Crystal	Space group	Functional	Remark	Energy of adsorption of H minus that of CO using the Hammer–Hansen–Nørskov revised PBE (RPBE) functional [eV]
Pd₂ZnSi	No. 4	RPBE	+0.81 eV and +0.65 eV on other faces	0.93